| Formula | Symmetry | Case | Method | Remark | Result |
|---|---|---|---|---|---|
| cubic gallium phosphide | - | B in an interstitial position | DD-RSH-CAM | a charge may not be stable; a lower state may be missing; a further charge may be stable; this method missed its lab check | highest stable charge 3 e |
| FeSi-type ruthenium monosilicide | P213, no. 198 | K in an interstitial position | DD-RSH-CAM | the carriers may be the host's own; a lower state may be missing; the guest may have taken a host atom's site; a further charge may be stable; this method missed its lab check | highest stable charge 1 e; lowest stable charge 0.00 e |